triclinic C18H18N2O (P-1, no. 2) by r2SCAN+rVV10 shifted to the HSE06 gap -> E_onset (direct absorption, α = 1/μm) 3.63 eV, calculated absorption onset relative to the band gap 0.26 eV, E_onset (direct absorption, α = 10/μm) 3.71 eV, α_dir(589 nm) 0.00 per μm, ideal PCE at 0.5 μm absorber thickness (direct transitions only) 1.0 %
tetragonal LaNiPdGa2 (P4/nmm, no. 129) by r²SCAN -> Vzz(La) 2.76 ×10²¹ V/m², asymmetry parameter η of the La EFG tensor 0.00, absolute value of the nuclear quadrupole coupling constant of lanthanum 13.8 MHz, highest La NQR frequency 2.95 MHz, Vzz(Ni) -1.52 ×10²¹ V/m², asymmetry parameter η of the Ni EFG tensor 0.00